Simulation summary

HSE06 predicts that F3 Pb1 [No. 225] has a computed band gap of 3.17 eV.
HSE06 predicts that Mg4 Se1 Te3 [No. 186] has a computed band gap of 3.19 eV.